DFT results

crystal	symmetry	system	method	remark	calculated Eg [eV]	measured
PbSiCS	R3m	at 2 GPa	r2SCAN	-	0.81	-
CuSn2ZnO4 (copper tin zinc oxide)	P4mm	at 0.5 GPa	PBE+D3(BJ)	-	0.00	-
α-Ga2O3	-	+2% uniaxial strain along [0001]	r2SCAN	-	3.35	unstrained Ga2O3 (α, corundum, R-3c): band gap = 5.1 eV
ordered Sn0.75Ge0.25O2	Cmmm	-	PBEsol+U	-	0.52	-
Ge3Sc2Se3Te3	C2/m	at 0.5 GPa	RPBE	-	0.29	-
Rb2ZrF6	P-3m1	-	PBE	-	6.86	-
ScPb2BiO6 (scandium lead bismuth oxide)	Amm2	on the lattice of ScPb2NbO6	LDA	doubtful: the gap is so narrow that the bands may be crossed or inverted	0.06	-
Sr2HfNbO6 (strontium hafnium niobium oxide)	P4/mmm	at 9 GPa	LDA	-	0.00	-
Mg2Na4SeS3	Fmm2	+1.5% uniaxial strain along [010]	PBE0@PBE	-	4.29	-
Sb2Te3	Pnma	+2% biaxial strain in the (100) plane	r2SCAN0	doubtful	1.56	unstrained Sb2Te3 (R-3m): band gap = 0.3 eV (300 K)
TiHfS2Se2	-	2D slab, +0.8% uniaxial strain along a shortest lattice vector	PBE	doubtful: the gap is so narrow that the bands may be crossed or inverted	0.13	-
Mg2ZnO3 (magnesium zinc oxide)	I4/mmm	+4.5% shear strain between [001] and [110]	HSE06@PBE	-	4.30	-
W2Mo2S7Se	Pm	-3% uniaxial strain along [010]	WC	-	0.80	-
ordered Sr0.25Ca0.75F2	Pm-3m	+2% uniaxial strain along [111]	r2SCAN	-	7.78	-
BaSrZr2O6 (barium strontium zirconium oxide)	Fm-3m	-	r2SCAN	-	3.79	-
Cu2InAlS4 (copper indium aluminum sulfide)	I-4	-	SCAN	-	0.97	-